formula; method; remark; ETS − EIS, with the adsorbed reactant as initial state [eV]
reaction Ru(cyclo[C(CH(CH2)(CH3))CHCHC(CH3)CHCH])* → Ru* + cyclo[C(CH(CH2)(CH3))CHCHC(CH3)CHCH]* on Ru(10-15); rev-vdW-DF2; "this method missed its lab check; the barrier may be far too high, as the path may not begin at the reactant's lowest pose"; 0.94